First-principles data

## gas-phase reaction HfI4 + Si(OH)(NH2)3 → Hf(OSi(NH2)3)I3 + HI, second reactant: a molecular model of a silanol on nitride; surface modeled: silicon nitride
ωB97M-V//ωB97X-D3(BJ) results
remark: another of the model's groups binds in the highest saddle, which may lie too low
ratio of the Eckart tunneling-corrected to the uncorrected rate constant for the highest TS at 100 °C: 1
ratio of the Eckart tunneling-corrected to the uncorrected rate constant for the highest TS at 200 °C: 1
ratio of the Eckart tunneling-corrected to the uncorrected rate constant for the highest TS at 300 °C: 1
ratio of the Eckart tunneling-corrected to the uncorrected rate constant for the highest TS at 400 °C: 1

## ligand-exchange pathway from RhCl(CO)2 + Si2H6 to RhH(CO)2 + SiH3SiH2Cl in the gas phase
ωB97M-V//ωB97X-D3(BJ) results
ratio of the Eckart tunneling-corrected to the uncorrected rate constant for the highest TS at 100 °C: 1
ratio of the Eckart tunneling-corrected to the uncorrected rate constant for the highest TS at 200 °C: 1
ratio of the Eckart tunneling-corrected to the uncorrected rate constant for the highest TS at 300 °C: 1
ratio of the Eckart tunneling-corrected to the uncorrected rate constant for the highest TS at 400 °C: 1

## gas-phase reaction HN(CH3)2 + SiCl(OSiH3)3 → HCl + Si(OSiH3)3(N(CH3)2), second reactant: a molecular model of a chloride; surface modeled: silica
ωB97M-V//ωB97X-D3(BJ) results
ratio of the Eckart tunneling-corrected to the uncorrected rate constant for the highest TS at 100 °C: 1
ratio of the Eckart tunneling-corrected to the uncorrected rate constant for the highest TS at 200 °C: 1
ratio of the Eckart tunneling-corrected to the uncorrected rate constant for the highest TS at 300 °C: 1
ratio of the Eckart tunneling-corrected to the uncorrected rate constant for the highest TS at 400 °C: 1

## gas-phase abstraction Ta((CH3)3CN)(N(CH3)2)3 + H → Ta((CH3)3CN)(CH3NCH2)(N(CH3)2)2 + H2
ωB97M-V//ωB97X-D3(BJ) results
ratio of the Eckart tunneling-corrected to the uncorrected rate constant for the highest TS at 100 °C: 2.3
ratio of the Eckart tunneling-corrected to the uncorrected rate constant for the highest TS at 200 °C: 1.7
ratio of the Eckart tunneling-corrected to the uncorrected rate constant for the highest TS at 300 °C: 1.4
ratio of the Eckart tunneling-corrected to the uncorrected rate constant for the highest TS at 400 °C: 1.3

## gas-phase reaction MoCl5 + Si(OCH3)(OSiH3)3 → Mo(CH3O)Cl4 + SiCl(OSiH3)3, second reactant: a molecular model of a methoxy group; surface modeled: silica
ωB97M-V//ωB97X-D3(BJ) results
ratio of the Eckart tunneling-corrected to the uncorrected rate constant for the highest TS at 100 °C: 1
ratio of the Eckart tunneling-corrected to the uncorrected rate constant for the highest TS at 200 °C: 1
ratio of the Eckart tunneling-corrected to the uncorrected rate constant for the highest TS at 300 °C: 1
ratio of the Eckart tunneling-corrected to the uncorrected rate constant for the highest TS at 400 °C: 1

## gas-phase silyl group transfer between AlH(CH3)2 and Si2H6 producing Al(SiH3)(CH3)2 and SiH4
ωB97M-V//ωB97X-D3(BJ) results
ratio of the Eckart tunneling-corrected to the uncorrected rate constant for the highest TS at 100 °C: 1.1
ratio of the Eckart tunneling-corrected to the uncorrected rate constant for the highest TS at 200 °C: 1
ratio of the Eckart tunneling-corrected to the uncorrected rate constant for the highest TS at 300 °C: 1
ratio of the Eckart tunneling-corrected to the uncorrected rate constant for the highest TS at 400 °C: 1

## the gas-phase reaction HfCpCl3 + B(OH)(OSiH3)2 → Hf(OB(OSiH3)2)Cl3 + CpH, second reactant: a molecular model of boron's hydroxyl; surface modeled: silica
ωB97M-V//ωB97X-D3(BJ) results
remark: another of the model's groups binds in the highest saddle, which may lie too low
ratio of the Eckart tunneling-corrected to the uncorrected rate constant for the highest TS at 100 °C: 3.9
ratio of the Eckart tunneling-corrected to the uncorrected rate constant for the highest TS at 200 °C: 2.2
ratio of the Eckart tunneling-corrected to the uncorrected rate constant for the highest TS at 300 °C: 1.7
ratio of the Eckart tunneling-corrected to the uncorrected rate constant for the highest TS at 400 °C: 1.5

## gas-phase reaction SiCl(CH3)3 + Si(OH)(OSiH3)3 → Si(OH)(CH3)3 + SiCl(OSiH3)3, second reactant: a molecular model of a lone silanol; surface modeled: silica
ωB97M-V//ωB97X-D3(BJ) results
ratio of the Eckart tunneling-corrected to the uncorrected rate constant for the highest TS at 100 °C: 1
ratio of the Eckart tunneling-corrected to the uncorrected rate constant for the highest TS at 200 °C: 1
ratio of the Eckart tunneling-corrected to the uncorrected rate constant for the highest TS at 300 °C: 1
ratio of the Eckart tunneling-corrected to the uncorrected rate constant for the highest TS at 400 °C: 1

## the gas-phase reaction NH3 + Si(OH)(OSiH3)3 → H2O + Si(NH2)(OSiH3)3, second reactant: a molecular model of a lone silanol; surface modeled: silica
ωB97M-V//ωB97X-D3(BJ) results
ratio of the Eckart tunneling-corrected to the uncorrected rate constant for the highest TS at 100 °C: 1
ratio of the Eckart tunneling-corrected to the uncorrected rate constant for the highest TS at 200 °C: 1
ratio of the Eckart tunneling-corrected to the uncorrected rate constant for the highest TS at 300 °C: 1
ratio of the Eckart tunneling-corrected to the uncorrected rate constant for the highest TS at 400 °C: 1

## the gas-phase ligand exchange SnCl4 + Al(C2H5)3 → Sn(C2H5)Cl3 + Al(C2H5)2Cl
ωB97M-V//ωB97X-D3(BJ) results
ratio of the Eckart tunneling-corrected to the uncorrected rate constant for the highest TS at 100 °C: 1
ratio of the Eckart tunneling-corrected to the uncorrected rate constant for the highest TS at 200 °C: 1
ratio of the Eckart tunneling-corrected to the uncorrected rate constant for the highest TS at 300 °C: 1
ratio of the Eckart tunneling-corrected to the uncorrected rate constant for the highest TS at 400 °C: 1

## gas-phase reaction HfCpCl3 + Si(OCH3)(OSiH3)3 → Hf(CH3O)Cl3 + Si(OSiH3)3(cyclo[CHCHCHCHCH]), second reactant: a molecular model of a methoxy group; surface modeled: silica
ωB97M-V//ωB97X-D3(BJ) results
remark: another of the model's groups binds in the highest saddle, which may lie too low
ratio of the Eckart tunneling-corrected to the uncorrected rate constant for the highest TS at 100 °C: 1
ratio of the Eckart tunneling-corrected to the uncorrected rate constant for the highest TS at 200 °C: 1
ratio of the Eckart tunneling-corrected to the uncorrected rate constant for the highest TS at 300 °C: 1
ratio of the Eckart tunneling-corrected to the uncorrected rate constant for the highest TS at 400 °C: 1

## bimolecular gas-phase abstraction step CH3 + HfI4 → CH3I + HfI3
ωB97M-V//ωB97X-D3(BJ) results
ratio of the Eckart tunneling-corrected to the uncorrected rate constant for the highest TS at 100 °C: 1
ratio of the Eckart tunneling-corrected to the uncorrected rate constant for the highest TS at 200 °C: 1
ratio of the Eckart tunneling-corrected to the uncorrected rate constant for the highest TS at 300 °C: 1
ratio of the Eckart tunneling-corrected to the uncorrected rate constant for the highest TS at 400 °C: 1

## bimolecular gas-phase abstraction step SiH3 + TiF4 → SiH3F + TiF3
ωB97M-V//ωB97X-D3(BJ) results
ratio of the Eckart tunneling-corrected to the uncorrected rate constant for the highest TS at 100 °C: 1
ratio of the Eckart tunneling-corrected to the uncorrected rate constant for the highest TS at 200 °C: 1
ratio of the Eckart tunneling-corrected to the uncorrected rate constant for the highest TS at 300 °C: 1
ratio of the Eckart tunneling-corrected to the uncorrected rate constant for the highest TS at 400 °C: 1

## the gas-phase reaction HF + SiH3OSiOSiH3 → SiHF(OSiH3)2, second reactant: a molecular model of a twofold Si, which is a silylene; surface modeled: silica
ωB97M-V//ωB97X-D3(BJ) results
ratio of the Eckart tunneling-corrected to the uncorrected rate constant for the highest TS at 100 °C: 3.4
ratio of the Eckart tunneling-corrected to the uncorrected rate constant for the highest TS at 200 °C: 2
ratio of the Eckart tunneling-corrected to the uncorrected rate constant for the highest TS at 300 °C: 1.6
ratio of the Eckart tunneling-corrected to the uncorrected rate constant for the highest TS at 400 °C: 1.4

## gas-phase reaction CH3CH2SH + Si(OCH3)(OSiH3)3 → Si(OH)(OSiH3)3 + CH3CH2SCH3, second reactant: a molecular model of a methoxy group; surface modeled: silica
ωB97M-V//ωB97X-D3(BJ) results
ratio of the Eckart tunneling-corrected to the uncorrected rate constant for the highest TS at 100 °C: 1.4
ratio of the Eckart tunneling-corrected to the uncorrected rate constant for the highest TS at 200 °C: 1.2
ratio of the Eckart tunneling-corrected to the uncorrected rate constant for the highest TS at 300 °C: 1.2
ratio of the Eckart tunneling-corrected to the uncorrected rate constant for the highest TS at 400 °C: 1.1

## gas-phase silyl group transfer between ZrCl4 and SiH4 producing Zr(SiH3)Cl3 and HCl
ωB97M-V//ωB97X-D3(BJ) results
ratio of the Eckart tunneling-corrected to the uncorrected rate constant for the highest TS at 100 °C: 1.1
ratio of the Eckart tunneling-corrected to the uncorrected rate constant for the highest TS at 200 °C: 1
ratio of the Eckart tunneling-corrected to the uncorrected rate constant for the highest TS at 300 °C: 1
ratio of the Eckart tunneling-corrected to the uncorrected rate constant for the highest TS at 400 °C: 1

## gas-phase abstraction Si(CH3)3(N(CH3)2) + H → Si(CH2)(CH3)2(N(CH3)2) + H2
ωB97M-V//ωB97X-D3(BJ) results
ratio of the Eckart tunneling-corrected to the uncorrected rate constant for the highest TS at 100 °C: 4.3
ratio of the Eckart tunneling-corrected to the uncorrected rate constant for the highest TS at 200 °C: 2.4
ratio of the Eckart tunneling-corrected to the uncorrected rate constant for the highest TS at 300 °C: 1.8
ratio of the Eckart tunneling-corrected to the uncorrected rate constant for the highest TS at 400 °C: 1.5

## gas-phase reaction CoCp(CO) + Si(CH3)(OSiH3)3 → Co(Si(OSiH3)3)(CH3)Cp(CO), second reactant: a molecular model of a methyl; surface modeled: a low-k organosilicate
ωB97M-V//ωB97X-D3(BJ) results
remark: another of the model's groups binds in the highest saddle, which may lie too low
ratio of the Eckart tunneling-corrected to the uncorrected rate constant at 100 °C (highest TS, singlet pathway): 1
ratio of the Eckart tunneling-corrected to the uncorrected rate constant at 200 °C (highest TS, singlet pathway): 1
ratio of the Eckart tunneling-corrected to the uncorrected rate constant at 300 °C (highest TS, singlet pathway): 1
ratio of the Eckart tunneling-corrected to the uncorrected rate constant at 400 °C (highest TS, singlet pathway): 1

## the gas-phase oxidative addition Ru(chd)(CO)2 + CH4 → RuH(CH3)(chd)(CO)2, chd: 1,3-cyclohexadiene
ωB97M-V//ωB97X-D3(BJ) results
ratio of the Eckart tunneling-corrected to the uncorrected rate constant for the highest TS at 100 °C: 1.4
ratio of the Eckart tunneling-corrected to the uncorrected rate constant for the highest TS at 200 °C: 1.3
ratio of the Eckart tunneling-corrected to the uncorrected rate constant for the highest TS at 300 °C: 1.2
ratio of the Eckart tunneling-corrected to the uncorrected rate constant for the highest TS at 400 °C: 1.1

## gas-phase reaction Ru(cyclo[CHCHCHCHN])(EtCp) + SiH(NH2)3 → RuH(EtCp) + Si(NH2)3(cyclo[NCHCHCHCH]), second reactant: a molecular model of a hydride on nitride; surface modeled: silicon nitride
ωB97M-V//ωB97X-D3(BJ) results
remark: another of the model's groups binds in the highest saddle, which may lie too low
ratio of the Eckart tunneling-corrected to the uncorrected rate constant for the highest TS at 100 °C: 1
ratio of the Eckart tunneling-corrected to the uncorrected rate constant for the highest TS at 200 °C: 1
ratio of the Eckart tunneling-corrected to the uncorrected rate constant for the highest TS at 300 °C: 1
ratio of the Eckart tunneling-corrected to the uncorrected rate constant for the highest TS at 400 °C: 1

## gas-phase reaction between MoO2Cl2 and SiF2 yielding the insertion product MoO2(SiClF2)Cl
ωB97M-V//ωB97X-D3(BJ) results
ratio of the Eckart tunneling-corrected to the uncorrected rate constant for the highest TS at 100 °C: 1
ratio of the Eckart tunneling-corrected to the uncorrected rate constant for the highest TS at 200 °C: 1
ratio of the Eckart tunneling-corrected to the uncorrected rate constant for the highest TS at 300 °C: 1
ratio of the Eckart tunneling-corrected to the uncorrected rate constant for the highest TS at 400 °C: 1

## gas-phase silyl group transfer between MoO2F2 and SiH2Cl2 producing MoO2(SiHCl2)F and HF
ωB97M-V//ωB97X-D3(BJ) results
ratio of the Eckart tunneling-corrected to the uncorrected rate constant for the highest TS at 100 °C: 2.1
ratio of the Eckart tunneling-corrected to the uncorrected rate constant for the highest TS at 200 °C: 1.6
ratio of the Eckart tunneling-corrected to the uncorrected rate constant for the highest TS at 300 °C: 1.4
ratio of the Eckart tunneling-corrected to the uncorrected rate constant for the highest TS at 400 °C: 1.2

## ligand-exchange pathway from SiCl(CH3)3 + Si2H6 to SiHCl(CH3)2 + CH3SiH2SiH3 in the gas phase
ωB97M-V//ωB97X-D3(BJ) results
ratio of the Eckart tunneling-corrected to the uncorrected rate constant for the highest TS at 100 °C: 1.1
ratio of the Eckart tunneling-corrected to the uncorrected rate constant for the highest TS at 200 °C: 1
ratio of the Eckart tunneling-corrected to the uncorrected rate constant for the highest TS at 300 °C: 1
ratio of the Eckart tunneling-corrected to the uncorrected rate constant for the highest TS at 400 °C: 1

## ligand-exchange pathway from HfCl4 + SiH2I2 to HfCl3I + SiH2ClI in the gas phase
ωB97M-V//ωB97X-D3(BJ) results
ratio of the Eckart tunneling-corrected to the uncorrected rate constant for the highest TS at 100 °C: 1
ratio of the Eckart tunneling-corrected to the uncorrected rate constant for the highest TS at 200 °C: 1
ratio of the Eckart tunneling-corrected to the uncorrected rate constant for the highest TS at 300 °C: 1
ratio of the Eckart tunneling-corrected to the uncorrected rate constant for the highest TS at 400 °C: 1

## addition reaction OsO4 + H2 → OsH(O)3(OH) in the gas phase
ωB97M-V//ωB97X-D3(BJ) results
ratio of the Eckart tunneling-corrected to the uncorrected rate constant for the highest TS at 100 °C: 410
ratio of the Eckart tunneling-corrected to the uncorrected rate constant for the highest TS at 200 °C: 12
ratio of the Eckart tunneling-corrected to the uncorrected rate constant for the highest TS at 300 °C: 4.2
ratio of the Eckart tunneling-corrected to the uncorrected rate constant for the highest TS at 400 °C: 2.6

## the gas-phase ligand exchange MoO2(acac)2 + Si2H6 → MoH(O)2(acac) + CH3C(O)CHC(CH3)OSiH2SiH3, acac: acetylacetonate
ωB97M-V//ωB97X-D3(BJ) results
ratio of the Eckart tunneling-corrected to the uncorrected rate constant for the highest TS at 100 °C: 1
ratio of the Eckart tunneling-corrected to the uncorrected rate constant for the highest TS at 200 °C: 1
ratio of the Eckart tunneling-corrected to the uncorrected rate constant for the highest TS at 300 °C: 1
ratio of the Eckart tunneling-corrected to the uncorrected rate constant for the highest TS at 400 °C: 1

## the gas-phase ligand exchange TiI4 + SiH(CH3)3 → TiHI3 + SiI(CH3)3
ωB97M-V//ωB97X-D3(BJ) results
ratio of the Eckart tunneling-corrected to the uncorrected rate constant for the highest TS at 100 °C: 1
ratio of the Eckart tunneling-corrected to the uncorrected rate constant for the highest TS at 200 °C: 1
ratio of the Eckart tunneling-corrected to the uncorrected rate constant for the highest TS at 300 °C: 1
ratio of the Eckart tunneling-corrected to the uncorrected rate constant for the highest TS at 400 °C: 1

## gas-phase reaction WF6 + SiF(OH)(OSiH3)2 → W(OSiF(OSiH3)2)F5 + HF, second reactant: a molecular model of a silanol beside a fluoride; surface modeled: silica
ωB97M-V//ωB97X-D3(BJ) results
ratio of the Eckart tunneling-corrected to the uncorrected rate constant for the highest TS at 100 °C: 1.1
ratio of the Eckart tunneling-corrected to the uncorrected rate constant for the highest TS at 200 °C: 1.1
ratio of the Eckart tunneling-corrected to the uncorrected rate constant for the highest TS at 300 °C: 1
ratio of the Eckart tunneling-corrected to the uncorrected rate constant for the highest TS at 400 °C: 1

## the gas-phase oxidative addition Rh(C2H4)Cp + H2 → RhH2(C2H4)Cp
ωB97M-V//ωB97X-D3(BJ) results
ratio of the Eckart tunneling-corrected to the uncorrected rate constant for the highest TS at 100 °C: 1
ratio of the Eckart tunneling-corrected to the uncorrected rate constant for the highest TS at 200 °C: 1
ratio of the Eckart tunneling-corrected to the uncorrected rate constant for the highest TS at 300 °C: 1
ratio of the Eckart tunneling-corrected to the uncorrected rate constant for the highest TS at 400 °C: 1

## gas-phase ligand exchange Pt(CH3)3Cp + BH3 → PtH(CH3)2Cp + BH2CH3
ωB97M-V//ωB97X-D3(BJ) results
ratio of the Eckart tunneling-corrected to the uncorrected rate constant for the highest TS at 100 °C: 1
ratio of the Eckart tunneling-corrected to the uncorrected rate constant for the highest TS at 200 °C: 1
ratio of the Eckart tunneling-corrected to the uncorrected rate constant for the highest TS at 300 °C: 1
ratio of the Eckart tunneling-corrected to the uncorrected rate constant for the highest TS at 400 °C: 1

## ligand-exchange pathway from MoCl4 + Zn(C2H5)2 to Mo(C2H5)Cl3 + Zn(C2H5)Cl in the gas phase
ωB97M-V//ωB97X-D3(BJ) results
ratio of the Eckart tunneling-corrected to the uncorrected rate constant for the highest TS at 100 °C: 1
ratio of the Eckart tunneling-corrected to the uncorrected rate constant for the highest TS at 200 °C: 1
ratio of the Eckart tunneling-corrected to the uncorrected rate constant for the highest TS at 300 °C: 1
ratio of the Eckart tunneling-corrected to the uncorrected rate constant for the highest TS at 400 °C: 1

## ligand-exchange pathway from WF6 + Al(CH3)3 to W(CH3)F5 + Al(CH3)2F in the gas phase
ωB97M-V//ωB97X-D3(BJ) results
ratio of the Eckart tunneling-corrected to the uncorrected rate constant for the highest TS at 100 °C: 1
ratio of the Eckart tunneling-corrected to the uncorrected rate constant for the highest TS at 200 °C: 1
ratio of the Eckart tunneling-corrected to the uncorrected rate constant for the highest TS at 300 °C: 1
ratio of the Eckart tunneling-corrected to the uncorrected rate constant for the highest TS at 400 °C: 1